Calculated properties

- Sc₂O₂S (scandium oxysulfide) (space group P6₃/mmc), carriers: electrons, per-atom: 0.02: DFT (r2SCAN) SC transition temperature (r2SCAN, electron-doped, 0.02 e⁻/atom) 0.8 K, r2SCAN superconducting transition temperature from anisotropic theory with 0.02 added electrons per atom 0.7 K, electron-phonon coupling strength calculated with r2SCAN for 0.02 added electrons per atom 0.35, logarithmic moment ω_log of the r2SCAN Eliashberg spectral function at a doping level of 0.02 e⁻/atom 46.5 meV
- SrCu2O2 (space group I41/amd), carriers: electrons, per-atom: 0.02: DFT (r2SCAN) SC transition temperature (r2SCAN, electron-doped, 0.02 e⁻/atom) 0.0 K, r2SCAN superconducting transition temperature from anisotropic theory with 0.02 added electrons per atom 0.0 K, electron-phonon coupling strength calculated with r2SCAN for 0.02 added electrons per atom 0.26, logarithmic moment ω_log of the r2SCAN Eliashberg spectral function at a doping level of 0.02 e⁻/atom 17.0 meV
- SiTe (silicon monotelluride) (space group Cmc2₁), carriers: electrons, per-atom: 0.02: DFT (r2SCAN) SC transition temperature (r2SCAN, electron-doped, 0.02 e⁻/atom) 0.6 K, r2SCAN superconducting transition temperature from anisotropic theory with 0.02 added electrons per atom 0.7 K, electron-phonon coupling strength calculated with r2SCAN for 0.02 added electrons per atom 0.43, logarithmic moment ω_log of the r2SCAN Eliashberg spectral function at a doping level of 0.02 e⁻/atom 8.6 meV